Computed values

gallium mononitride (GaN), antimony incorporated on the nitrogen sublattice, charge +2, spin 1, about C1 symmetry, nucleus: N with 4 Ga at 1.91 to 1.98 Å, 3.17 Å from the atom with the most spin by HSE06 (remark: the ground state is unsure) → principal ¹⁴N hyperfine value (smallest in size) 3.31 MHz, principal ¹⁴N hyperfine value (middle in size) 3.35 MHz, principal ¹⁴N hyperfine value (largest in size) 10.7 MHz, core-polarization part of the isotropic ¹⁴N hyperfine coupling -2.38 MHz